Calculated properties

CH$_3$N(CH$_3$)CH$_2$C(CH$_3$)O adspecies on the Si termination of NiSi$_2$(111) was studied in detailed balance with unit sticking on optB88-vdW//rev-vdW-DF2 (remark: the same calculation in rev-vdW-DF2 missed its lab check on binding energies), where its log10(k$_{des}$/s⁻¹) at 200 °C equals 0.3, its log10(k$_{des}$/s⁻¹) at 300 °C equals 3.8 and its log10(k$_{des}$/s⁻¹) at 400 °C equals 6.2.

Within transition-state theory on r2SCAN+rVV10, the reaction MoOF4 → MoOF3* + F* on wurtzite-structure (B4) CoO(0001) with 5.7 bridging OH per nm², standing in for the native oxide of cobalt (1.40 nm² cell, gas at 10 Pa) (remark: this method missed its lab check on sticking probabilities; a higher saddle may lie on the way; includes a rearrangement of the surface; other bonds change too) is found to have an Arrhenius parameter E$_a$ for the rate constant from the adsorbed state at 250 °C of 0.65 eV, a log10 of the prefactor of the reaction from the adsorbed state in s⁻¹ at 250 °C of 13.0, a decadic logarithm of the rate coefficient in s⁻¹ for reaction out of the adsorbed state at 250 °C of 6.7 and a log₁₀ of the forward reaction rate per surface site (s⁻¹) at 250 °C, back reaction ignored of 4.2.